Simulation summary

Formula  Space group  Case  Functional  Remark  ²⁷Al Fermi contact coupling A_iso [MHz]  b(²⁷Al) = (A_∥ − A_iso)/2 [MHz]
alpha-alumina  R-3c, no. 167  complex formed by N incorporated on the O sublattice and N incorporated on the O sublattice (N_O–N_O), charge -1, spin 1/2, about C1 symmetry, nucleus: Al with 5 O at 1.87 to 2.01 Å and 1 N at 1.98 Å, 1.98 Å from the atom with the most spin  DD-PBE0 on HSE06 geometries  the isotropic part lacks core polarization  3.06  2.64